First-principles data

PtGe2 (No. 14); HSE06; calculated electronic band gap: 0.0 eV [experiment: PtGe2 (Pnnm): band gap 0 eV (metallic, no gap)]